{"compound": "reaction Ir(hfac)(CO)2* → Ir(CO)2* + hfac* on Ir(211) precovered with 5.5 CH3 per nm²", "system": "1.82 nm² cell, hfac: hexafluoroacetylacetonate", "method": "harmonic transition-state theory on RPBE//rev-vdW-DF2", "remark": "may be too fast, as any rise to the separated fragments isn't counted; the reactant is unbound in this method, so this means little", "log10 of the forward rate constant in s⁻¹ (200 °C)": 10.5, "log10 of the forward rate constant in s⁻¹ (300 °C)": 10.9, "log10 of the forward rate constant in s⁻¹ (400 °C)": 11.3}
{"compound": "elementary step Al(CH3)3I* → Al(CH3)3* + I* on D0₂₃-type ZrAl3(110) with Al termination", "method": "harmonic transition-state theory on rev-vdW-DF2", "remark": "this method missed its lab check on barriers; an adsorbate has partly split; only an estimate, as no saddle converged", "log10 of the forward rate constant in s⁻¹ (200 °C)": 11.7, "log10 of the forward rate constant in s⁻¹ (300 °C)": 11.9, "log10 of the forward rate constant in s⁻¹ (400 °C)": 12.1}